First-principles data

CaIn₂Ga₂ (space group I4/mmm, No. 139); DFT-r2SCAN; K_0 51 GPa
EuTc2O8 (space group P-3m1); r2SCAN+rVV10; Fermi-level DOS projected onto Eu 5d orbitals (per eV per Eu atom) 0.024; Fermi-level DOS projected onto Eu 4f orbitals (per eV per Eu atom) 1.94; Fermi-level DOS projected onto Tc 4d orbitals (per eV per Tc atom) 0.080; Fermi-level DOS projected onto O 2p orbitals (per eV per O atom) 0.018